Computed values

## reaction Ru(EtCp)* + H* → Ru* + EtCpH* on Ru(10-15), EtCpH: 1-ethylcyclopentadiene
rev-vdW-DF2 results
remark: this method missed its lab check; the saddle is only one stage's, and another may be higher; DFT didn't follow the whole path
activation energy E<sub>a</sub> (reference: reactants adsorbed separately): 1.82 eV

## cyclo[C(CHCH)CHCHCHCHCH]* + O* → cyclo[C(CCH)CHCHCHCHCH]* + OH* on Mo(110)
r2SCAN+rVV10//rev-vdW-DF2 results
remark: the same calculation in rev-vdW-DF2 missed its lab check
activation energy E<sub>a</sub> (reference: reactants adsorbed separately): 2.00 eV